Calculated properties

With r2SCAN, we obtain for an O atom (neighbours Ga at 1.87 Å (which has 3 O), Ga at 2.01 Å (5 O), In at 2.02 Å (4 O); 3.29 Å from the defect) at an O vacancy (charge +1; the missing O was bonded to 1 Ga and 3 Zn; nearest metals Ga at 1.8 Å, Zn at 2.5 Å, Zn at 2.5 Å, Zn at 2.7 Å and Zn at 3.7 Å) in low-density amorphous InGaZnO$_{4}$ (5.24 g/cm³) (remark: not checked against measurements; a learned potential made the glass; this form is never the stable one in HSE06) a ¹⁷O a$_{iso}$ of -54.9 MHz, a principal value of A(¹⁷O) with the smallest magnitude of -45.3 MHz, an intermediate-magnitude principal component of the oxygen-17 hyperfine interaction of -46.3 MHz and a ¹⁷O HFC tensor principal value of greatest magnitude of -73.1 MHz.